Computed values

Formula  Case  Theory  Remark  Log10 of the high-pressure rate constant in s⁻¹ (200 °C)  Log10 of the high-pressure rate constant in s⁻¹ (300 °C)  Log10 of the high-pressure rate constant in s⁻¹ (400 °C)
gas-phase reaction HfEt(OMe)3 → HfH(OMe)3 + C2H4  -  transition-state theory on ωB97M(2)//PBE0-D3(BJ)  not checked against measurements  -4.1  -1.1  1.0
the gas-phase reaction Mg(vinyl)2 → MgH(vinyl) + C2H2  -  transition-state theory on PBE0-D3(BJ)  not checked against measurements  -8.6  -4.8  -2.1
gas-phase reaction Sb(NMe2)3 → SbH(NMe2)2 + MeN=CH2  -  transition-state theory on r2SCAN-D4//PBE0-D3(BJ)  not checked against measurements  -9.4  -5.4  -2.5
gas-phase reaction SiH3(OCH2CF3) → SiH2 + CF3CH2OH  -  transition-state theory on ωB97M-V//PBE0-D3(BJ)  not checked against measurements  -22.3  -16.0  -11.6
gas-phase reaction InH2(SMe) → InH + MeSH  -  transition-state theory on r2SCAN-D4//PBE0-D3(BJ)  not checked against measurements  -5.2  -2.0  0.3
gas-phase reaction Mo(OiPr)6 → Mo(OH)(OiPr)5 + propene  -  transition-state theory on ωB97M(2)//PBE0-D3(BJ)  not checked against measurements  -11.0  -6.7  -3.6
gas-phase reaction Zr(NHEt)(NMe2)3 → ZrH(NMe2)3 + HN=CHMe  -  transition-state theory on PBE0-D3(BJ)  not checked against measurements; the saddle lies below the separated products  -6.0  -2.7  -0.4
gas-phase reaction SiH3(hmds) → SiH2 + SiMe3(NHSiMe3)  hmds: bis(trimethylsilyl)amido  transition-state theory on ωB97M-V//PBE0-D3(BJ)  not checked against measurements  -19.5  -13.8  -9.7
gas-phase reaction GaH2(NMe2) → GaH3 + MeN=CH2  -  transition-state theory on CCSD(T)//PBE0-D3(BJ)  not checked against measurements  -4.8  -1.6  0.7
the gas-phase reaction TeH(nPr) → Te + C3H8  -  transition-state theory on ωB97M-V//PBE0-D3(BJ)  not checked against measurements; the products need a change of spin  -4.7  -1.6  0.6
gas-phase reaction AlH2(iPr) → AlH3 + propene  -  transition-state theory on CCSD(T)//PBE0-D3(BJ)  not checked against measurements  -0.7  1.7  3.3
gas-phase reaction GeH3F → GeH2 + HF  -  transition-state theory on PBE0-D3(BJ)  not checked against measurements  -13.3  -8.5  -5.1
the gas-phase reaction HfCl3(NiPr2) → HfHCl3 + iPrN=CMe2  -  transition-state theory on CCSD(T)//PBE0-D3(BJ)  not checked against measurements; the saddle lies below the separated products  -6.3  -2.8  -0.4
gas-phase reaction GaMe2(NHEt) → GaHMe2 + HN=CHMe  -  transition-state theory on CCSD(T)//PBE0-D3(BJ)  not checked against measurements  -4.3  -1.3  0.9
the gas-phase reaction W(OEt)6 → W(OH)(OEt)5 + C2H4  -  transition-state theory on ωB97M(2)//PBE0-D3(BJ)  not checked against measurements  -14.2  -9.3  -5.8
gas-phase reaction W(OMe)6 → WH(OMe)5 + HCHO  -  transition-state theory on ωB97M-V//PBE0-D3(BJ)  not checked against measurements  -13.0  -8.4  -5.1
the gas-phase reaction ZnH(OiPr) → ZnH2 + Me2CO  -  transition-state theory on CCSD(T)//PBE0-D3(BJ)  not checked against measurements  -1.6  1.0  2.9
gas-phase reaction InH2(iPr) → InH + C3H8  -  transition-state theory on PBE0-D3(BJ)//ωB97M-V  not checked against measurements; a structure keeps a stray imaginary mode; a lower saddle may have been missed  -10.5  -6.3  -3.4
gas-phase reaction Mg(OiPr)2 → Mg(OH)(OiPr) + propene  -  transition-state theory on CCSD(T)//PBE0-D3(BJ)  not checked against measurements  -16.1  -10.9  -7.2
gas-phase reaction Si(OMe)3(OEt) → SiH(OMe)3 + MeCHO  -  transition-state theory on r2SCAN-D4//PBE0-D3(BJ)  not checked against measurements  -19.3  -13.6  -9.7
the gas-phase reaction Ca(OtBu)2 → Ca(OH)(OtBu) + Me2C=CH2  -  transition-state theory on CCSD(T)//PBE0-D3(BJ)  not checked against measurements  -16.1  -10.9  -7.3
gas-phase reaction AlH2(NiPr2) → AlH3 + iPrN=CMe2  -  transition-state theory on ωB97M-V//PBE0-D3(BJ)  not checked against measurements; the saddle lies below the separated products  -1.1  1.4  3.2
gas-phase reaction Zn(tBu)Cl → ZnHCl + Me2C=CH2  -  transition-state theory on PBE0-D3(BJ)  not checked against measurements  -10.3  -6.0  -3.1
gas-phase reaction Hf(tBu)(OMe)3 → HfH(OMe)3 + Me2C=CH2  -  transition-state theory on r2SCAN-D4//PBE0-D3(BJ)  not checked against measurements  -2.4  0.4  2.3